crystal, case, method, remark, switching energy barrier [meV per 4-atom cell]
"single layer SiGeS2 of SnS type (upper: Si and S, lower: Ge and S)", coherent polarization reversal at fixed lattice, HSE06 on r2SCAN+rVV10 geometries, not checked against measurements; not at this method's own saddle, 924.40